Cd2AsP (P212121) / HSE06 hybrid DFT / calculated Eg (direct) 1.09 eV
Lu2O2Se (P-3m1) / HSE06 hybrid DFT / calculated Eg (direct) 3.14 eV / bandgap calculated with spin–orbit coupling (SOC) 2.89 eV